Simulation summary

reaction HF + Sn(OH)₃(OSi(OH)₃) → Si(OH)₄ + SnF(OH)₃ in aqueous solution, undissociated solutes at 1 mol L⁻¹ in pure water, no explicit solvent molecules / ωB97M-V/C-PCM//B3LYP-D4 (remark: checked against only a few measurements) / ΔG of reaction (25 °C) -25.8 kJ/mol
single Ti adatom on the Mo(100) surface / DFT-PBEsol (remark: the same calculation in r2SCAN+rVV10 missed its lab check on metal adatoms) / adatom adsorption energy, E_ads = E(slab+atom) − E(slab) − E(atom) -6.519 eV